Computed values

Ta (Pmma, #51) by r²SCAN → density 16.55 g/cc, decomposition energy (negative if stable) 69 meV/atom, cohesion energy 7.90 eV atom⁻¹, density of states at the Fermi level 0.96 per eV per atom [experiment: Ta (Im-3m): density 16.6 g/cm³ (bulk); Ta (bcc, Im-3m): cohesive energy 8.1 eV per atom]
LaBi7S12 (P21/m) by r2SCAN+rVV10 → density 6.63 g/cc, decomposition energy (negative if stable) 11 meV/atom, cohesion energy 3.65 eV atom⁻¹
YTh₂C₆ (C2/c, #15) by r²SCAN → density 7.58 g/cc, decomposition energy (negative if stable) 34 meV/atom, cohesion energy 7.22 eV atom⁻¹, density of states at the Fermi level 0.30 per eV per atom
full-Heusler Fe₂NbAl (Fm3̄m, #225) by r²SCAN → density 7.58 g/cc, decomposition energy (negative if stable) 18 meV/atom, cohesion energy 5.06 eV atom⁻¹
Zr3Co4Ge4 (Immm) by r²SCAN → density 8.03 g/cc, decomposition energy (negative if stable) -10 meV/atom, cohesion energy 5.28 eV atom⁻¹, density of states at the Fermi level 0.39 per eV per atom
NiRh₂ (Immm, #71) by r²SCAN → density 11.40 g/cc, decomposition energy (negative if stable) 42 meV/atom, cohesion energy 5.14 eV atom⁻¹, density of states at the Fermi level 1.39 per eV per atom
Mg₄Rh₃Pt₉ (Pm3̄m, #221) by r²SCAN → density 15.01 g/cc, decomposition energy (negative if stable) 28 meV/atom, cohesion energy 5.18 eV atom⁻¹, density of states at the Fermi level 0.69 per eV per atom
CaEu₂Ag₂ (Cmmm, #65) by r²SCAN → density 5.81 g/cc, decomposition energy (negative if stable) 25 meV/atom, cohesion energy 2.67 eV atom⁻¹, density of states at the Fermi level 0.65 per eV per atom
orthorhombic CaTiO₃ (Pnma, #62) by r²SCAN → density 4.05 g/cc, cohesion energy 6.51 eV atom⁻¹ [experiment: density 4.05 g/cm³]
Ca₄PBr₅ (C2/m, #12) by r2SCAN+rVV10 → density 3.28 g/cc, decomposition energy (negative if stable) 3 meV/atom, cohesion energy 4.11 eV atom⁻¹
Ba₄Zr₃O₈Se₂ (I4/mmm, #139) by r²SCAN → density 6.03 g/cc, decomposition energy (negative if stable) 86 meV/atom, cohesion energy 6.37 eV atom⁻¹
GaSe (C2/c) by r2SCAN+rVV10 → density 4.86 g/cc, decomposition energy (negative if stable) 233 meV/atom, cohesion energy 3.31 eV atom⁻¹ [experiment: GaSe (phase not stated): density 5.03 g/cm³ (298 K)]
Li₂Mg₅BeIn₂Te₁₀ (P1, #1) by r2SCAN+rVV10 → density 4.31 g/cc, decomposition energy (negative if stable) 20 meV/atom, cohesion energy 3.17 eV atom⁻¹
Ca₂MoH₆ (Fm3̄m, #225) by r²SCAN → density 2.95 g/cc, decomposition energy (negative if stable) 71 meV/atom, cohesion energy 3.02 eV atom⁻¹
CuVO₃ (C2/c, #15) by r2SCAN+U → density 4.12 g/cc, decomposition energy (negative if stable) 21 meV/atom
LiCu₅As₂Se₈ (P4̄, #81) by r²SCAN → density 5.30 g/cc, decomposition energy (negative if stable) 14 meV/atom, cohesion energy 3.23 eV atom⁻¹, density of states at the Fermi level 0.14 per eV per atom
hexagonal GaS by r2SCAN+rVV10 → density 3.93 g/cc, decomposition energy (negative if stable) -91 meV/atom, cohesion energy 3.83 eV atom⁻¹ [experiment: density 3.86 g/cm³ (hexagonal (lamellar))]
chalcopyrite MnSnAs₂ by r²SCAN → density 5.10 g/cc, decomposition energy (negative if stable) 28 meV/atom, cohesion energy 3.29 eV atom⁻¹
post-perovskite CaIrO₃ by r²SCAN → density 8.24 g/cc, decomposition energy (negative if stable) -2 meV/atom, cohesion energy 5.45 eV atom⁻¹
BeSc₂Te₄ (Pnma, #62) by r2SCAN+rVV10 → density 5.13 g/cc, decomposition energy (negative if stable) 38 meV/atom, cohesion energy 4.31 eV atom⁻¹
Ga₃Se₄ (P4̄3m, #215) by r2SCAN+rVV10 → density 4.93 g/cc, decomposition energy (negative if stable) 141 meV/atom, cohesion energy 3.39 eV atom⁻¹, density of states at the Fermi level 0.36 per eV per atom
antifluorite Mg2Ge (Fm-3m) by r²SCAN → density 3.12 g/cc, decomposition energy (negative if stable) -101 meV/atom, cohesion energy 2.79 eV atom⁻¹ [experiment: density 3.09 g/cm³ (cubic)]
ZrAl₂ (I4₁/amd, #141) by r²SCAN → density 4.48 g/cc, density of states at the Fermi level 0.246 per eV per atom [experiment: ZrAl2 (P63/mmc): density 4.561 g/cm³ (X-ray density)]
Ir2Mo3O12 (R-3c) by r²SCAN → density 4.85 g/cc, decomposition energy (negative if stable) 51 meV/atom, cohesion energy 5.50 eV atom⁻¹
TaCu3Po4 (P-43m) by r²SCAN → density 8.85 g/cc, decomposition energy (negative if stable) -18 meV/atom, cohesion energy 3.61 eV atom⁻¹
MgPd2Pb (Fm-3m) by r²SCAN → density 10.39 g/cc, decomposition energy (negative if stable) 38 meV/atom, cohesion energy 3.65 eV atom⁻¹, density of states at the Fermi level 0.40 per eV per atom
4H-SnS₂ by r2SCAN+rVV10 → density 4.38 g/cc, decomposition energy (negative if stable) -86 meV/atom, cohesion energy 3.73 eV atom⁻¹ [experiment: SnS2 (P-3m1): cohesive energy 3.49 eV per atom (heats of formation); SnS2 (berndtite (beta), P-3m1): density 4.46 g/cm³]
ordered Na₀.₅Li₁.₅HfN₂ (P3m1, #156) by r²SCAN → density 6.85 g/cc, cohesion energy 5.01 eV atom⁻¹
BeZn2 (P4/mmm) by r²SCAN → density 5.69 g/cc, cohesion energy 2.15 eV atom⁻¹, density of states at the Fermi level 0.186 per eV per atom
Cs₂NiAl₄Si₂ (I4/mmm, #139) by r2SCAN+rVV10 → density 3.88 g/cc, decomposition energy (negative if stable) 32 meV/atom, cohesion energy 3.69 eV atom⁻¹, density of states at the Fermi level 0.19 per eV per atom
BiNb₂O₆ (Pnma, #62) by r²SCAN → density 6.95 g/cc, decomposition energy (negative if stable) 92 meV/atom, cohesion energy 6.01 eV atom⁻¹, density of states at the Fermi level 0.15 per eV per atom
YScSb (P4/nmm, #129) by r2SCAN+rVV10 → density 5.56 g/cc, decomposition energy (negative if stable) -51 meV/atom, cohesion energy 4.81 eV atom⁻¹, density of states at the Fermi level 0.63 per eV per atom